DFT results

formula; case; method; remark; ⁶⁷Zn Fermi contact coupling constant [MHz]; smallest-magnitude ⁶⁷Zn A-tensor principal component [MHz]; principal ⁶⁷Zn HFCC (middle in magnitude) [MHz]; largest-magnitude ⁶⁷Zn A-tensor principal component [MHz]
amorphous Ga-Zn oxide (Ga:Zn = 1:1); "Zn atom (neighbours O at 1.94, 2.00, 2.04 and 2.44 Å; nearest metal Ga at 2.65 Å; 2.19 Å from the defect) at an O vacancy (charge +1; the missing O was bonded to 1 Ga and 2 Zn; nearest metals Ga at 1.5 Å, Zn at 2.1 Å, Zn at 2.2 Å, Ga at 2.9 Å and Ga at 3.2 Å)"; HSE06 on r2SCAN geometries; "not checked against measurements; a learned potential made the glass; the isotropic part lacks core polarization; this form is never the stable one in HSE06"; 232; 222; 226; 249
melt-quenched amorphous InGaZnO₄ (quench rate 3 K/ps); "Zn atom (neighbours O at 1.95, 2.03, 2.04, 2.09 and 2.30 Å; nearest metal Zn at 2.76 Å; 5.06 Å from the defect) at an O vacancy holding one H (charge 0; as H on metal; the missing O was bonded to 1 In, 1 Ga and 1 Zn; nearest metals Ga at 2.0 Å, In at 2.0 Å, Zn at 2.1 Å, Zn at 2.8 Å and Ga at 3.0 Å)"; r²SCAN; "not checked against measurements; a learned potential made the glass; it may ionize in a larger cell; the isotropic part lacks core polarization; this form is never the stable one in HSE06"; 30.6; 29.5; 30.0; 32.2
a-Ga-Zn-O (cation ratio Ga:Zn = 1:5); "Zn atom (neighbours O at 1.92, 1.97 and 2.00 Å; nearest metal Zn at 2.91 Å; 2.0 Å from the defect) at an O vacancy (charge +1; the missing O was bonded to 4 Zn; nearest metals Zn at 1.5 Å, Zn at 2.0 Å, Zn at 2.0 Å, Zn at 2.9 Å and Zn at 3.5 Å)"; HSE06 on r2SCAN geometries; "not checked against measurements; a learned potential made the glass; the isotropic part lacks core polarization; this form is never the stable one in HSE06"; 170; 160; 162; 188
amorphous In-Ga-Zn oxide (In:Ga:Zn = 1:3:6); "Zn atom (neighbours O at 1.89, 1.95 and 2.00 Å; H at 1.67 Å; nearest metal Zn at 3.01 Å; 1.67 Å from the defect) at an O vacancy holding one H (charge 0; as H on metal; the missing O was bonded to 1 In, 2 Ga and 1 Zn; nearest metals Ga at 1.7 Å, Ga at 1.9 Å, Zn at 1.9 Å, In at 2.6 Å and Ga at 3.2 Å)"; LAK on r2SCAN geometries; "not checked against measurements; a learned potential made the glass; the isotropic part lacks core polarization; this form is never the stable one in HSE06"; 34.0; 28.6; 32.3; 41.1
a-Ga-Zn-O (cation ratio Ga:Zn = 1:2); "Zn atom (neighbours O at 1.94, 1.95, 1.96 and 1.97 Å; nearest metal Ga at 2.95 Å; 5.21 Å from the defect) at an O vacancy holding one H (charge 0; as H on metal; the missing O was bonded to 1 Ga and 3 Zn; nearest metals Ga at 2.0 Å, Zn at 2.0 Å, Zn at 2.3 Å, Zn at 2.6 Å and Ga at 3.5 Å)"; LAK on r2SCAN geometries; "not checked against measurements; a learned potential made the glass; the isotropic part lacks core polarization; this form is never the stable one in HSE06"; 19.2; 18.0; 18.2; 21.4
amorphous In-Zn oxide (In:Zn = 1:3); "Zn atom (neighbours O at 1.90, 1.94, 1.95 and 2.03 Å; nearest metal Zn at 2.92 Å; 4.0 Å from the defect) at an O vacancy holding two H (charge +1; as two H on metals; the missing O was bonded to 1 In and 3 Zn; nearest metals In at 1.9 Å, Zn at 2.1 Å, Zn at 2.2 Å, Zn at 2.4 Å and In at 3.3 Å)"; r²SCAN; "a learned potential made the glass; the structure isn't a minimum in HSE06; the isotropic part lacks core polarization; this form is never the stable one in HSE06"; -11.8; -7.7; -12.8; -15.0